Calculated properties

unsupported (100) nanosheet comprising 6 cationic layers of orthorhombic Pca21-HfO₂, polar axis c, 1×2 cell, bare, doped with 1 Nb for Hf and 1 N for O per 51 Å² cell, dopants in the middle layers by PBEsol on r2SCAN+rVV10 geometries (remark: not checked against measurements; the doped film is only metastable) -> Nb solution energy with monoclinic NbON as source and monoclinic HfO₂ as sink 0.562 eV per Nb, vacuum-level step change abs(ΔE_vac(doped) − ΔE_vac(undoped)) 0.11 eV